Calculated properties

crystal  symmetry  case  method  remark  result
Sn3Ge7Si2  C2  neutral germanium vacancy (VGe) (site 6 of 6), supercell of 36 atoms  DFT-LDA  -  DOS near E_F (about ±0.4 eV) 0.226 states/eV per atom
Cu2SiSeTe2(010) slab  Cmc21  3.5 Å thick layer  r2SCAN meta-GGA  -  VBM depth below vacuum 4.9 eV
Sc6SiSe3S2  C2/m  -  DFT (PBEsol)  -  DOS near E_F (about ±0.4 eV) 0.439 states/eV per atom
FeC6Sn2N6  P-3  2D sheet, 1 layer thick  HSE12s+SOC  -  E_vac − E_CBM 1.4 eV
Cs2Lu2Bi2S  I4/mmm  neutral bismuth vacancy (VBi), 35-atom cell, chemical potentials of the pure elements  DFT (PBEsol)  -  formation energy E_f 2.0 eV
Ga4Al3As6Sb  R3m  zinc on the gallium site (ZnGa) (site 1 of 4), substituted fraction x = 1/12  r2SCAN meta-GGA  -  a-axis length 4.048 Å; c-axis length 69.85 Å; ⟨d_NN⟩ (dopant site, 4-fold coordination) 2.462 Å; relative change in mean atomic volume -0.240 %
Mg2Cd2TeSe3  C2  -  r2SCAN meta-GGA  -  m_e* 0.17 m₀
CaYRhPd  F-43m  nickel on the palladium site (NiPd), substituted fraction x = 1/8  MACE-MPA-0 (machine-learned potential)  -  ΔE_sub 1.2 eV
SrCa3Pt2Cu2Al8  Cm  -  DFT (PBEsol)  -  ΔE_f -0.6 eV per atom
Y2ZnGa3  P3m1  (11-20) surface, 8.7 Å film  HSE06 hybrid DFT  doubtful: it includes the strain energy of another functional's geometry  E_surf 1.3 J/m2
La6PdIn2  P-62m  -  HISS  -  DOS near E_F (about ±0.4 eV) 1.109 states/eV per atom
CsCl-type TmAu  -  -  HSE06 hybrid DFT  -  DOS near E_F (about ±0.2 eV) 2.162 states/eV per atom; DOS spin polarization near E_F -78.89 %; maximum spin magnetic moment on a single atom 1.604 Bohr magnetons
YTi2Pd9  P4/mmm  neutral yttrium antisite on the palladium site (YPd) (site 3 of 4), supercell of 24 atoms  HISS  -  DOS near E_F (about ±0.4 eV) 0.328 states/eV per atom
LaRuSi2(010) slab  P21/m  4.1 Å thick layer  r2SCAN meta-GGA  -  mean nearest-neighbour distance 2.499 Å; slab thickness between the outermost nuclei 2.759 Å; minimum interatomic distance 2.247 Å
FrLiPo(100) slab  P4/nmm  10.3 Å thick layer  PET-MAD-S 1.6 (machine-learned potential)  -  E_surf 0.3 J/m2
NaTl2AlF6(110) slab  Fm-3m  5.9 Å thick layer  DFT (PBEsol)  -  calculated band gap 4.2 eV
spinel Sc2MnS4  -  neutral manganese antisite on the scandium site (MnSc), supercell of 28 atoms  MS0  not the ground state  calculated largest gap near E_F 0.672 eV; calculated occupied-unoccupied gap 0.000 eV
Nb2Pd  P4/nmm  Ag substituting for Pd, 1 in 8  AM05  -  DOS near E_F (about ±0.4 eV) 0.847 states/eV per atom
MgLa3AlS7  P63  chlorine on the sulfur site (ClS) (site 3 of 3), substituted fraction x = 1/14  HSE06 hybrid DFT  doubtful  total magnetic moment per cell 0.250 Bohr magnetons; maximum spin magnetic moment on a single atom 0.042 Bohr magnetons
Au3Cu5  Cmmm  neutral Cu vacancy (site 1 of 3), 32-atom cell  HSE12  -  DOS near E_F (about ±0.4 eV) 0.204 states/eV per atom
Sc7InN8  Pmmm  neutral In-on-Sc antisite (site 1 of 4), 32-atom cell  DFT-LDA  -  calculated largest gap near E_F 0.372 eV; calculated occupied-unoccupied gap 0.372 eV
Cu4SnSb  F-43m  Mg substituting for Sn, 1 in 4  BEEF-vdW  -  DOS near E_F (about ±0.4 eV) 0.326 states/eV per atom
SrMgZnAuGa2  C2/m  -  MACE-MPA-0 (machine-learned potential)  -  transverse acoustic velocity v_T in polycrystalline form 2.033 km s⁻¹; Debye temperature from elastic wave velocities 242.1 K
oP10-FeB4  -  -  optB88-vdW  -  DOS near E_F (about ±0.4 eV) 0.354 states/eV per atom
VPd3(0001) slab  P63/mmc  4.4 Å thick layer  DFT (PBEsol)  -  net spin moment 0.0 μ_B/atom
VCoAs(001) slab  Pnma  3.4 Å thick layer  DFT (PBEsol)  doubtful  net spin moment 0.1 μ_B/atom
Hf4ZrN4  I4/m  sodium on the hafnium site (NaHf), substituted fraction x = 1/16  HSE06 hybrid DFT  -  DOS near E_F (about ±0.4 eV) 0.285 states/eV per atom
CuAuSn  F-43m  (110) surface, 8.6 Å film  DFT (PBEsol)  doubtful  workfunction 4.6 eV
YFeF6(001) slab  Fm-3m  4.1 Å thick layer  HISS  -  calculated band gap 5.4 eV
ZrIrCoZn(110) slab  F-43m  10.8 Å thick layer  HISS+SOC  -  DOS near E_F (about ±0.2 eV) 0.296 states/eV per atom
NbFeIrAl(110) slab  F-43m  4.3 Å thick layer  HISS  -  DOS near E_F (about ±0.2 eV) 0.196 states/eV per atom; DOS spin polarization near E_F 0.79 %; maximum spin magnetic moment on a single atom 2.775 Bohr magnetons
BaAu2GaAl  I-4m2  neutral hydrogen interstitial defect (H_i), 25-atom cell, chemical potentials of the pure elements  WC  doubtful: it includes the strain energy of another functional's geometry  formation energy E_f -0.4 eV